Calculated properties

amorphous Si3N4 functionalized with NH2 (4.3/nm²) and NH (4.3/nm²), etch step (*N)SiF3 + HF(g) + NH3(g) → *NH + NH3(g) + SiF4(g) (HF breaking the last Si-N back bond, with NH3 as the proton's relay; once the site has reacted with 2 HF; the site also has a dative bond to *NH2), reactant geometry at Si: r(Si–F) = 1.61, 1.61, 1.63 Å and r(Si–N) = 1.73, 2.15 Å, scissile bond 1.73 Å, A_cell = 1.16 nm² by rev-vdW-DF2//r²SCAN+rVV10 (remark: not checked against measurements; one patch of a glass that a learned potential made; one site of one small amorphous model; the surface is metastable, as it has a lower form) -> energy change on co-adsorbing the two unreacted molecules (negative means bound) -1.33 eV
gaseous CH2ClBr, name: bromochloromethane by ωB97X-D3(BJ) -> Hirshfeld charge q(C) -0.05 e, Hirshfeld atomic charge of each H 0.07 e, Hirshfeld charge q(Cl) -0.05 e, Hirshfeld charge q(Br) -0.04 e
reconstructed hydroxylated hexagonal La2O3(0001) (OH-terminated) with 2.5 OH/nm² replaced by F, 1.20 nm² supercell by r²SCAN+rVV10 -> valence band edge of the top half of the slab, referenced to the vacuum level -4.59 eV, conduction band edge of the slab's upper half on the absolute (vacuum) scale -0.65 eV
Ge, Pt interstitial (Pt_{i}), at the global minimum of its migration energy profile by HSE06 (remark: the same calculation in r2SCAN missed its lab check) -> lowest principal value of the force dipole tensor at defect charge q = 0 (positive when it dilates the crystal) 7.4 eV, middle principal value of the elastic dipole tensor Pij at q = 0 (positive = expands the crystal) 7.7 eV, largest eigenvalue of the defect force-dipole tensor at charge 0 (positive when the defect expands the lattice) 7.7 eV
decomposition of adsorbed Al(CH3)3Br to adsorbed Al(CH3)2Br and adsorbed CH3 on the Mo(110) surface by rev-vdW-DF2 (remark: this method missed its lab check; an adsorbate has partly split; a pose with a barely broken bond is lower; the path may rise further; only an estimate, as no saddle converged; a reactant or product has no intact minimum; further bonds break past the saddle) -> ETS − EIS, with the adsorbed reactant as initial state 0.17 eV
(100) slab in vacuum with 6 cation layers cleaved from bulk α-PbO2-type GeO2 (space group Pbcn), indices defined for lattice constants 4.3, 5.3, 4.8 Å, nothing adsorbed by LDA on r²SCAN+rVV10 geometries (remark: not checked against measurements) -> surface formation energy (mean of both faces) 1.92 J/m², relative energy with respect to the bulk rutile phase (P42/mnm) 598.0 meV per cation, energy of the bulk counterpart above bulk rutile (P42/mnm) 91.3 meV per cation, magnitude of the vacuum potential step across the slab 0.01 eV
isolated neutral Ag–La atom pair, collision treated classically, repulsive wall only, lowest state found, as a function of relative translational energy by scalar-relativistic MP2 (remark: not checked against measurements; less sure, as one determinant describes the pair poorly) -> transport cross-section σtr at E = 100 eV 5.31 Å², transport cross-section σtr at E = 300 eV 3.50 Å², transport cross-section σtr at E = 1000 eV 2.04 Å²
N_O in amorphous Ga-Zn oxide (Ga:Zn = 1:1), O site, originally CN = 3 with r(O–Ga) = 1.84, 1.89 Å and r(O–Zn) = 1.91 Å, EC − EF = 0, w.r.t. ½N2 and ½O2 by HSE06 (remark: a learned potential made the glass; not checked against measurements, and a related check on crystals missed; one site in one model) -> charged-state formation energy (q = +1) 5.82 eV, charged-state formation energy (q = -1) 3.16 eV
a-InZnO (In:Zn = 1:3), O atom (bonded to 4 Zn; 2.80 Å from the defect) at an O vacancy (charge 0; the missing O was bonded to 1 In and 3 Zn; nearest metals Zn at 1.7 Å, In at 1.9 Å, Zn at 2.1 Å, Zn at 2.4 Å and Zn at 3.2 Å) by LAK on r²SCAN geometries (remark: such values missed their lab check; a learned potential made the glass; it may ionize in a larger cell) -> ¹⁷O quadrupole coupling C_Q (eQV_zz/h) -3.62 MHz
In_Te point defect in suspended monolayer 2H-MoTe2 by r²SCAN+rVV10 -> thermodynamically stable charge state with the Fermi level at mid-gap 0.00 e
amorphous Ga2O3, O atom (bonded to 3 Ga; 2.63 Å from the defect) at interstitial H (charge -1; as H on metal; nearest metals Ga at 1.6 Å, Ga at 2.1 Å, Ga at 2.8 Å, Ga at 2.8 Å and Ga at 3.5 Å) by r2SCAN (remark: not checked against measurements; a learned potential made the glass; usually not the lowest form at this charge; without the cell's charged background, about 0.2 eV higher per unit of positive charge; with the core hole its sign may differ) -> O 1s XPS binding energy shift (initial-state approximation) referenced to the mean of all O sites in the defect-free film 0.36 eV, initial-state O 1s core-level binding energy shift relative to the same atom in the defect-free structure -0.30 eV
reaction Ru(acac)3(g) + 3 HCHO(g) → Ru(s) + 27/4 C2H4(g) + 9/2 CO2(g), acac: acetylacetonate by optB88-vdW//rev-vdW-DF2 (remark: this method missed its lab check, putting depositions too far uphill) -> reaction energy from total electronic energies 0.85 eV, reaction Gibbs energy at 200 °C with all gaseous species at partial pressures of 1 bar -4.72 eV, reaction Gibbs energy at 300 °C with all gaseous species at partial pressures of 1 bar -5.80 eV, reaction Gibbs energy at 400 °C with all gaseous species at partial pressures of 1 bar -6.87 eV